Within r2SCAN+rVV10, Fm-3m Pt(110) on P42/mnm RuIn3(101) is found to have a shortest interfacial contact distance of 2.57 angstrom and an interface dipole barrier of 1.36 eV.
body-centered cubic Ta(110)/rhombohedral AgScO2(11-20), lattice match 4 was studied in r2SCAN+rVV10, where its shortest interfacial contact distance equals 2.00 angstrom and its interface dipole barrier equals 2.01 eV.
Within r2SCAN+rVV10, face-centered cubic Pd(111)/monoclinic Nb2O5(100) is found to have a shortest interfacial contact distance of 2.09 angstrom and an interface dipole barrier of 0.115 eV.
Within r2SCAN+rVV10, cubic HfN(100)/cubic Li2Se(110) is found to have a shortest interfacial contact distance of 2.09 angstrom and an interface dipole barrier of -0.570 eV.